Simulation summary

At the r2SCAN level, IrPTe (#61) shows a bulk modulus of 158 GPa.

According to r2SCAN+rVV10, C₈H₇CuO₂S (#7) has a field gradient Vzz (Cu) of 12.1 ×10²¹ V/m², a field gradient's asymmetry (Cu) of 0.07, a quadrupole coupling size (Cu) of 64.4 MHz, a highest NQR line (Cu) of 32.2 MHz, a field gradient Vzz (S) of 15.9 ×10²¹ V/m² and a field gradient's asymmetry (S) of 0.27.

At the HSE06 level, Nb₃CSe₃ (#11) shows a calculated band gap of 0.00 eV.

At the r2SCAN level, G-phase Mg₆Ni₁₆Si₇ shows a colour CIELAB (L*) of 81, a colour CIELAB (a*) of 1, a colour CIELAB (b*) of 9 and a colour CIELAB (C*) of 9.

At the r2SCAN level, Ti3Ru2Rh (P4/mmm) shows a reflectance (450 nm) of 59 %, a reflectance (550 nm) of 54 %, a reflectance (633 nm) of 54 % and a reflectance (650 nm) of 54 %.

At the r2SCAN+rVV10 level, Ba6TeS4 (Cmcm) shows a mean Bader basin volume (Ba) of 30.9 Å³, a mean Bader basin volume (Te) of 56.7 Å³ and a mean Bader basin volume (S) of 37.1 Å³.

According to r2SCAN, Sr₃Zn₄Al₂ (#12) has a permittivity at 633 nm (ε1) of -10 and a permittivity at 633 nm (ε2) of 18.

At the r2SCAN+rVV10 shifted to the HSE06 gap level, ordered LiSn₀.₅Ge₀.₅Cl₃ (#146) shows a refractive index at 589 nm (across c) of 1.98 and a refractive index at 589 nm (along c) of 1.96.

At the r2SCAN+rVV10 level, C11H12O4 (P-1) shows a hole mass (at 3° from c) of 3.8 m_e and a hole mass (at 14° from a) of 17 m_e.

At the HSE06 level, NaAgP₂O₆ (#15) shows a calculated least direct gap of 4.89 eV and a calculated band gap with spin-orbit coupling of 4.55 eV.

According to r2SCAN+U, Ag₂Ni₃(HPO₄)(PO₄)₂ (#46) has an electrons per atom (filled shells, Ag 4d) of 9.9, a band centre from the valence band top (filled shells, Ag 4d) of -1.91 eV, an electrons per atom (filled shells, Ni 3d) of 8.2, a band centre from the valence band top (filled shells, Ni 3d) of -3.53 eV, an electrons per atom (filled shells, H 1s) of 0.3 and a band centre from the valence band top (filled shells, H 1s) of -9.20 eV.

According to r2SCAN, ZrNi₂Zn₂₀ (#227) has a shear modulus of 57.0 GPa, a Young's modulus of 146 GPa, a Poisson ratio of 0.28, a density of 7.81 g/cm³, a hydrostatic bulk modulus of 113 GPa and a universal anisotropy index of 0.17.

At the r2SCAN level, NiRu₂B₂ (#127) shows a nearest neighbours (B–B) of 1.85 Å, a nearest neighbours (Ni–B) of 2.13 Å and a nearest neighbours (Ru–B) of 2.28 Å.

At the HSE06 level, Sr₃RhIn₃Sn₂ (#189) shows a calculated band gap of 0.00 eV.

According to r2SCAN, Ni₂Pd₃Cu₃ (#71) has a magnetisation of 0.22 T and a spin polarisation at Fermi level of -72 %.

At the r2SCAN+rVV10 level, LiTlPuBr₆ (#163) shows a magnetisation of 0.15 T.

At the r2SCAN+rVV10 level, BaAl₂As₂ (#14) shows a distance to the next valence band of 0.16 eV.

At the r2SCAN level, ScMoGe (Pnma) shows a colour CIELAB (L*) of 77, a colour CIELAB (a*) of 1, a colour CIELAB (b*) of 0.00 and a colour CIELAB (C*) of 1.

According to r2SCAN+rVV10, Ca₄SbNTe (#63) has a bulk modulus of 52 GPa.

At the r2SCAN+U level, Na₂MnGeF₆ (#146) shows a net moment of 0.50 μB per atom.

At the r2SCAN level, BaSrPd4Sn2 (P-6m2) shows a width of hyperbolic range of 0.55 eV and a mean interband ε2 from 800 to 2500 nm of 7.5.

At the r2SCAN level, SrGeRuO₆ (#163) shows an electrons per atom (filled shells, O 2p) of 4.9 and a band centre from the valence band top (filled shells, O 2p) of -2.93 eV.

At the r2SCAN+U level, Mg₁₄CrVO₁₆ (#123) shows a largest spin moment within a sphere of 3.17 μB.

According to r2SCAN+rVV10, Sn3AsSe2 (I4/mmm) has a bulk modulus of 58 GPa.